First-principles data

With DFT-HSE06, we obtain for a (0001)-oriented surface of Sn₃Pd₂ (P6₃/mmc, No. 194) (13.0 Å film) (remark: doubtful: it includes the strain energy of another functional's geometry) a surface energy of 0.90 J/m2. With r2SCAN+D4, we obtain for an isolated sheet of Sb₆SSe₃Te₅ (Cm, No. 8) (1 layer) a formation energy per atom of -0.14 eV/atom. Calculations on a (100) film of BaPt4Si4 (about 13 Å thick (on the ordered crystal's own axes), with Ir for the outermost Pt) with HISS+SOC (remark: doubtful) yield a work function φ of 4.03 eV. With HSE03, we obtain for AuNi₂PtSc₄ (R3̄m, No. 166) a theoretical band gap Eg of 0.00 eV.